Calculated properties

At the rev-vdW-DF2//r2SCAN+rVV10 level, the etch step *WI3 + *I → WI4(g) (the W is an adatom, and takes I from the terrace) on W(110) with 3.5 I/nm² on the terrace (1.13 nm² slab cell) (remark: not checked against measurements; other bonds change too; the open-shell product is less sure) shows a maximum energy climb along the path through desorption, from any state to a later one of 6.66 eV.
According to r2SCAN+rVV10, monoclinic (P21/c) ZrO2 with Cr on 18.8% of the cation sites and compensating vacancies on 4.69% of the O sites (stress-free, one quasi-random Zr26Cr6O61 cell) (remark: not checked against measurements) has an average ion-clamped dielectric constant ε<sub>∞</sub> of 5.00.
At the r2SCAN on HSE06 geometries level, interstitial H next to interstitial N in wurtzite GaN [P63mc] (charge +1, spin 1/2, about C1 symmetry, nucleus: Ga with 4 N at 1.91 to 1.92 Å, 1.91 Å from the atom with the most spin) shows an e²qQ/h for ⁶⁹Ga of 20.7 MHz and a Voronoi spin population of the atom of -0.005 electrons.
At the r2SCAN+rVV10//rev-vdW-DF2 level, the surface reaction cyclo[CH(SiCl<sub>2</sub>)CHCHCHCH](ads) → cyclo[CH(SiCl)CHCHCHCH](ads) + Cl(ads) on tetragonal MoSi<sub>2</sub>(112) (Si termination) (remark: not checked against measurements; the surface itself rearranges) shows a ΔE of reaction with adsorbates at infinite separation of -0.05 eV.
According to r2SCAN+rVV10 on rescaled rev-vdW-DF2 geometries, Ga in place of one Nb atom in the top plane of the Nb(110) surface (remark: the same calculation in rev-vdW-DF2 missed its lab check on pure metals) has a ΔE for host + GaH<sub>3</sub>(g) → host with Ga in place of one Nb + 3/2 H<sub>2</sub>(g) + Nb(s) of -2.83 eV and a solute segregation energy (zero at the corresponding site 4.6 Å deep, negative where this site is more stable) of -0.38 eV.
At the r2SCAN+rVV10 level, a free-standing (001) slab of monoclinic (P21/c) ZrO<sub>2</sub> with 2 cation layers (in-plane lattice constants optimized, areas taken before relaxation, unpassivated) (remark: not checked against measurements; the film left that phase as it relaxed, and what it became depends on the search) shows a layer-averaged bond length for cation layer 1 (layer 1 outermost, both faces averaged) of 2.056 Å.
According to r2SCAN ΔSCF on r2SCAN+rVV10 geometries, a surface O atom (bonded to Si, and to Hf of the adsorbate; 0.4 Å below the adsorbate-free surface's top heavy atom) beside the adsorbed product of the step O-Hf(OEt)3* + H2O → O-Hf(OH)(OEt)2* + EtOH (earlier: Hf(OEt)4 monomer binds at O-H and loses OEt as EtOH) on (101) surface of α-cristobalite SiO<sub>2</sub> with a single-silanol density of 4.9 nm⁻² (θ = 0.61 nm⁻²) (remark: its lab check passed, but had no case like this; the product may have lower forms) has an O 1s binding energy (referenced to the vacuum level of the adsorbate-free surface, calibrated to one measured line) of 536.96 eV, an E<sub>B</sub>(O 1s) − E<sub>B</sub>(substrate O 1s) of -1.02 eV, an O 1s BE shift from the substrate line (initial-state part only) of -0.46 eV and a core-hole screening contribution to the O 1s BE shift relative to the substrate signal of -0.56 eV.
At the B3LYP-D4/C-PCM with no outer waters level, aqueous [Ce(OH)(H2O)7]³⁺ (dodecahedral, singlet) shows a r(Ce-OH) of 2.041 Å, a shortest Ce–O<sub>w</sub> bond distance of 2.462 Å and a max. cerium–water bond length r(Ce–O<sub>w</sub>) of 2.520 Å.
According to rev-vdW-DF2, the reaction Ir(hfac)* + O* → Ir* + CF3C(O)2CHC(CF3)O* on Ir(111) (hfac: hexafluoroacetylacetonate) (remark: the saddle is only one stage's, and another may be higher; DFT didn't follow the whole path) has an Ir-O separation at the saddle point for the dissociating bond of 3.02 Å, a carbon-oxygen distance in the activated complex (bond being formed) of 1.41 Å, a transition-state imaginary-mode wavenumber with immobile slab atoms, sign dropped of 53 1/cm, a q<sub>Bader</sub>(ads) at the TS of -1.48 e and a ZPE correction to E<sub>a</sub>,fwd of -0.06 eV.
According to r2SCAN+rVV10//rev-vdW-DF2, HCOO on O-precovered Ru(0001) (11.8 O/nm²) (slab cell with a surface area of 1.02 nm²) (remark: the same calculation in rev-vdW-DF2 missed its lab check on clean surfaces) has a reaction energy to form it from the gases H<sub>2</sub>O, CH<sub>4</sub> and H<sub>2</sub> of 1.78 eV and an E<sub>ads</sub> − E<sub>ads</sub>(clean surface), positive if weaker of 1.05 eV.
At the LAK on r2SCAN geometries level, an O atom (bonded to 1 Ga and 3 Zn at 1.81 to 2.17 Å) in amorphous InGaZnO<sub>4</sub> (quenched sample no. 4, free of defects) (remark: such values missed their lab check; a learned potential made the glass) shows an oxygen-17 quadrupolar coupling C_Q of 2.16 MHz.
According to RPBE//r2SCAN+rVV10, the reaction 1/2 O2(g) → O(surface) on NiAl(110) slab, initially bare, with O surface coverage of 13.0 atoms per square nanometre (0.92 nm² slab cell) (remark: r2SCAN+rVV10 missed its lab check; a rebuilt layer, which a real surface needn't reach; r2SCAN+rVV10's magnetism here may be an artefact) has a mean energy change of the reaction on going from zero to this coverage of -3.40 eV and an interval-averaged reaction energy (coverage from 8.7/nm² to the current coverage) of -3.83 eV.